- Al2 As3 In1 (P3m1), (0001)-plane biaxial strain: -1%: DFT (r2SCAN) strain energy Es 2.403 meV atom⁻¹, ⟨σ∥⟩ (tension positive) -1.566 GPa
- ZrWB4 (P-6m2), +5.4% shear strain between [1-100] and [0001]: PET-MAD-S 1.6 (machine-learned potential) strain energy Es 16.63 meV atom⁻¹, shear stress σs 9.845 GPa
- Ga3 In1 N3 Sb1 (P3m1): vdW-DF-cx density of states within about 0.2 eV of the Fermi energy 0.149 states/eV per atom
- Mg3PAs (Pmm2), +1.5% biaxial strain in the (010) plane: GW (G0W0@PBE) calculated minimum vertical band gap 1.996 eV